Rb$_3$Ta$_2$AsS$_{11}$ (space group Cc, #9), lattice parameters and atomic positions from r2SCAN+rVV10 by evGW0 -> calculated band gap 3.52 eV; vs observed: optical gap = 2.21 eV (powder, electronic absorption spectroscopy)
Ni$_2$Mo$_3$O$_8$ (space group P6$_3$mc, #186) by vdW-DF-cx -> calculated least direct gap 0.31 eV